{"formula": "HfZr5N4", "sg": "C2/m", "xc": "DFT-r2SCAN", "formation energy [eV per atom]": -1.57}
{"formula": "tetragonal Mg2TeSe", "sg": "I-42d", "xc": "r²SCAN+rVV10", "shear modulus [GPa]": 15, "Young's modulus [GPa]": 41}
{"formula": "orthorhombic Cu2IrO6", "sg": "Pnnm", "case": "(100) face", "xc": "RPBE", "remark": "relaxed again to an a axis 6% longer than its try's", "adsorption energy of OH by RPBE [eV]": 1.22}
{"formula": "monoclinic AgIn4AlSe8", "sg": "P2", "xc": "G₀W₀@r²SCAN (with r²SCAN's spin-orbit coupling added)", "calculated least direct gap by G0W0 with spin-orbit coupling [eV]": 1.56, "calculated excess of the least direct gap over the band gap by G0W0 with spin-orbit coupling [eV]": 0.13}